Simulation summary

At the transition-state theory on r2SCAN+rVV10 level, the reaction OH* + BuSH → SBu* + H2O (BuSH = butanethiol) on α-cristobalite SiO$_{2}$(101) with 4.9 Q³ silanols per nm² (1.63 nm² supercell, gas pressure 10 Pa) (remark: this method missed its lab check on sticking probabilities) shows a log10 of the site-normalized net reaction rate in s⁻¹ at 150 °C, with competing channels neglected of -11.9, a log10 of the site-normalized net reaction rate in s⁻¹ at 250 °C, with competing channels neglected of -10.0, a log10 of the site-normalized net reaction rate in s⁻¹ at 350 °C, with competing channels neglected of -8.6 and a log10 of the site-normalized net reaction rate in s⁻¹ at 450 °C, with competing channels neglected of -7.6.
At the HSE level, Si-site Y (Y$_\text{Si}$) in zinc-blende SiGe (atomically ordered alloy, net magnetization 0 μB/cell (q = +1), 1 μB/cell (q = 0)) shows a ΔQ in the one-dimensional configuration coordinate diagram (+1/0) of 10.17 amu^½ Å and a peak atomic displacement for the +1/0 charge-state pair of 0.73 Å.
According to r2SCAN+rVV10, a free-standing ZrO$_{2}$ slab (parent phase: tetragonal P42/nmc, orientation: (100), cation layers: 5) (indices defined for lattice constants 3.6, 3.6, 5.2 Å, nothing adsorbed) (remark: not checked against measurements) has a specific surface energy (mean of both faces) of 1.85 J m-2, an energy difference E − E$_{m}$ (m: bulk monoclinic P21/c phase) of 924.5 meV per cation, a parent bulk phase energy with the monoclinic (P21/c) bulk set to zero of 60.9 meV per cation and a magnitude of the vacuum potential step across the slab of 0.00 eV.
At the r2SCAN ΔSCF on r2SCAN+rVV10 geometries level, an O atom (bonded to Mo, and to Si of the surface; one of 2 alike) of intact adsorbed MoO2Cl2 on bare NiSi(010), in the setting Pnma, whose b is the shortest axis (coverage 0.89 per nm²) (remark: not checked against measurements; the thin slab distorts; the surface is metastable, as it has a lower form) shows an O 1s binding energy shift relative to O bonded to Mo in gas-phase MoO$_{2}$Cl$_{2}$ (work function of the adsorbate-free surface added) of -3.66 eV, an O 1s BE shift, initial-state part (adsorbate-free surface WF added, reference: O bonded to Mo in gas-phase MoO$_{2}$Cl$_{2}$) of -1.16 eV and a final-state component ΔE$_{final}$ of the O 1s shift from O bonded to Mo in MoO$_{2}$Cl$_{2}$ gas, after addition of the work function of the surface without adsorbate of -2.50 eV.
At the r2SCAN+rVV10 level, adsorbed SiF$_{4}$ on a bare monoclinic HfO$_{2}$ (-111) surface (molecular adsorbate, areal density 0.76 nm⁻²) (remark: at best metastable, as a reacted form is lower in r2SCAN+rVV10) shows a minimum F-Hf distance between adsorbate F and surface Hf of 2.19 Å, a minimum Si-O distance between adsorbate Si and surface O of 1.64 Å and a largest change in d(Si–F) from the free to the adsorbed molecule of 0.245 Å.
According to a mean-field microkinetic model on optB88-vdW//rev-vdW-DF2 (worse than guessing on published processes), thermal ALD of NiSi2 on Si-terminated NiSi2(111) from NiCp(NO), then SiH2Cl2 (doses: 10 Pa for 2 s then 100 Pa for 10 s, with 5 s purges) (remark: this model missed its lab check; growth from the precursor alone may be false; the model has no sink for the precursor's carbon, so any that stays limits growth; some by-products' volatility is assumed; saturation is unsure, as dense layers rebuild the surface; no growth of NiSi2, with solid Si3N4 favoured; that may be false, as this functional puts deposition too far uphill; not yet steady) has a net growth per cycle (GPC) of Ni at 200 °C of 0.00 atoms/nm² and a net growth per cycle (GPC) of Si at 200 °C of 0.00 atoms/nm².
According to G0W0 from r2SCAN + r2SCAN relaxation energies, an interstitial Pt atom (Pt$_\text{i}$) in sinoite (disilicon dinitride oxide) (remark: a lower state may be missing; spin-orbit coupling matters here, and is left out; less sure for a partly filled d or f shell; the host's gap may be too narrow; not converged with the cell's size; not checked against measurements) has a (+1/0) CTL above the VBM of 2.90 eV and a (0/-2) CTL above the VBM of 5.04 eV.
According to r²SCAN, an In atom (bonded to 6 O; 2.68 Å from the defect) at an O vacancy holding one H (charge +1; as H on metal; the missing O was bonded to 2 In and 2 Zn; nearest metals Zn at 1.8 Å, Zn at 1.8 Å, In at 2.6 Å, In at 2.7 Å and Ga at 2.8 Å) in amorphous InGaZnO$_{4}$ generated with a cooling rate of 270 K/ps (remark: not checked against measurements; a learned potential made the glass; without the cell's charged background, about 0.2 eV higher per unit of positive charge; with the core hole its sign may differ) has an In 1s binding energy shift without final-state effects, relative to the In average in the defect-free film of 0.15 eV and an initial-state In 1s core-level binding energy shift relative to the same atom in the defect-free structure of 0.16 eV.
According to HSE, a Si–O defect pair (Si$_\text{N}$–O$_\text{i}$) in beta-silicon nitride (P6$_{3}$/m, hexagonal) (charge-state-specific ground-state geometry) (remark: not checked against measurements) has a relaxation volume of the defect with charge -3, electron chemical potential at the VBM of 10.2 Å^3, a charge-state -3 relaxation volume, Fermi level pinned to the conduction band edge of 3.6 Å^3, a formation energy shift per percent of tensile biaxial (001) strain, q = -3, at E$_{F}$ = E$_{V}$ of -143 meV/%, a strain derivative of the defect formation energy for uniaxial stress along [100] (tensile strain positive), charge state -3, E$_{F}$ at the VBM, minimum over defect orientations of -240 meV/% and a max. dE_f/dε over orientations (uniaxial stress ∥ [100], tensile ε > 0, q = -3, E$_{F}$ = E$_{VBM}$) of 124 meV/%.
At the HSE06 + Boltzmann transport with a constant mean free path level, orthorhombic La$_{3}$Sn$_{5}$ (Cmcm, orthorhombic) (geometry optimized at the r²SCAN level, axis convention b < a < c) (remark: not checked against measurements) shows a transverse orbital magnetoresistance Δρ/ρ at Bλ = 100 T nm (averaged over three axes) of 4.7 %, a transverse orbital magnetoresistance Δρ/ρ at Bλ = 1000 T nm (averaged over three axes) of 87 %, an ordinary (orbital) longitudinal magnetoresistance averaged over three axes at a field–mean-free-path product of 100 T nm of 2.5 % and an ordinary (orbital) longitudinal magnetoresistance averaged over three axes at a field–mean-free-path product of 1000 T nm of 36 %.
According to ωB97M-V//ωB97X-D3(BJ), the gas-phase dissociation ReO2(OH)⁺ → ReO2⁺ + OH (remark: not checked against measurements; a ground state's spin is unsure) has an E$_{diss}$ at 0 K of 5.00 eV.
At the r²SCAN level, an O atom (bonded to 2 In and 1 Ga; 2.90 Å from the defect) at an O vacancy (charge +2; the missing O was bonded to 1 In, 1 Ga and 1 Zn; nearest metals In at 2.8 Å, Zn at 2.9 Å, Ga at 3.1 Å, In at 3.3 Å and Ga at 3.5 Å) in amorphous In-Ga-Zn oxide (In:Ga:Zn = 2:3:1) (remark: such values missed their lab check; a learned potential made the glass; includes a lasting rearrangement of the glass) shows an oxygen-17 quadrupolar coupling C_Q of 5.10 MHz and an EFG tensor asymmetry of 0.72.
At the r2SCAN+rVV10//rev-vdW-DF2 level, the reaction C2H5* → CH3* + CH2* on Mo(321) (remark: not checked against measurements) shows an energy change of the surface reaction, each species adsorbed on its own of -0.34 eV.
At the transition-state theory on rev-vdW-DF2//r2SCAN+rVV10 (no better than guessing on published processes) level, the initial uptake of dichlorobis(cyclopentadienyl)hafnium after the inhibitor bis(dimethylamino)dimethylsilane (100 Pa; a full layer wherever it stays) on clean (111) surface of copper in comparison with amorphous HfO$_{2}$ bearing 6.7 OH per square nanometer (10 Pa precursor partial pressure) (remark: this method missed its lab check on sticking probabilities; first steps on ideal surfaces, not a film's selectivity; one patch of a glass that a learned potential made; the limits are for a further step that takes 1 s or no time; this approach missed its lab check on selectivity; uptake on Cu(111) may be too high; uptake on HfO2 is rough) shows a lower estimate of log10 of the relative uptake rate, Cu(111) vs. HfO$_{2}$, at T = 150 °C of 9.1, a lower estimate of log10 of the relative uptake rate, Cu(111) vs. HfO$_{2}$, at T = 250 °C of 5.4, a lower estimate of log10 of the relative uptake rate, Cu(111) vs. HfO$_{2}$, at T = 350 °C of 4.1, an upper estimate of log10 of the uptake rate on Cu(111) relative to HfO$_{2}$ at 150 °C of 16.0, an upper estimate of log10 of the uptake rate on Cu(111) relative to HfO$_{2}$ at 250 °C of 12.5 and an upper estimate of log10 of the uptake rate on Cu(111) relative to HfO$_{2}$ at 350 °C of 10.1.
At the PBEsol (partly with r2SCAN force constants) + T-matrix and Boltzmann transport level, In-site Ta (Ta$_\text{In}$) in c-indium oxide (In(C2) site, q = +2, without phonon-carrier scattering, n$_{def}$ = 1e20 cm⁻³) (remark: the same calculation in r2SCAN missed its lab check on dopants that give free carriers) shows a mean phonon-defect scattering rate at 0.5 THz (mass perturbation only) of 0.0058 ns⁻¹, a mean phonon-defect scattering rate at 1 THz (mass perturbation only) of 0.10 ns⁻¹, a mean phonon-defect scattering rate at 1.5 THz (mass perturbation only) of 0.65 ns⁻¹, a mean phonon-defect scattering rate at 2 THz (mass perturbation only) of 3.1 ns⁻¹, a mean phonon-defect scattering rate at 3 THz (mass perturbation only) of 21 ns⁻¹ and a mean phonon-defect scattering rate at 4 THz (mass perturbation only) of 22 ns⁻¹.
According to ωB97M-V/SMD//B3LYP-D4, the aqueous cleavage of the Si-O bond of Si(OH)3-OAl(OH)3⁻ (a cluster model of a silicate of Al) by HF2⁻ (microsolvated by 3 extra waters, 1 mol/L etchant, associative route) (remark: this method missed its lab check; continuum solvation is poor at so high a charge; includes the metal's uptake of water; the metal may hold too few waters; forms with a further bridge, which can be much lower, were left out) has a reactant complex (RC) electronic energy relative to infinitely separated reactants of -83.6 kJ/mol, an electronic energy of the Si–F bond-forming first transition state with respect to the separated reactants of -25.1 kJ/mol, a ΔE$_{el}$ (separated reactants → INT1 adduct) of -32.8 kJ/mol, an electronic energy of TS2 (2 H transfers) relative to the separated reactants of -15.0 kJ/mol, an E$_{elec}$ rel. to isolated reactants (2nd intermediate, adduct) of -55.1 kJ/mol and an E$_{elec}$(TS3, Si–O cleavage) − ΣE_elec(isolated reactants) of -46.4 kJ/mol.